{"compound": "tetragonal MoPd₆Zn", "space_group": "P4/mmm", "system": "neutral molybdenum-on-zinc antisite (Mo(Zn)), cell size N_atoms = 32", "method": "HSE12", "electronic DOS in a window of about ±0.4 eV centered on the Fermi energy [states/eV per atom]": 0.431}
{"compound": "monoclinic Ba₄In₂O", "space_group": "P2₁/m", "system": "sulfur-on-oxygen substitution (S(O)), substitution level 1/4", "method": "PBEsol", "electronic DOS in a window of about ±0.4 eV centered on the Fermi energy [states/eV per atom]": 0.790}
{"compound": "tetragonal Mo₃Pt₂Cu₃", "space_group": "P4̄m2", "system": "neutral missing copper atom (v(Cu)) (next to 4 Cu, 4 Mo and 4 Pt), cell size N_atoms = 32", "method": "PBEsol", "electronic DOS in a window of about ±0.4 eV centered on the Fermi energy [states/eV per atom]": 0.702}
{"compound": "tetragonal CaLa₂Pd₃", "space_group": "P4/mmm", "system": "strontium-on-lanthanum substitution (Sr(La)), substitution level 1/8", "method": "PBEsol", "electronic DOS in a window of about ±0.4 eV centered on the Fermi energy [states/eV per atom]": 0.565}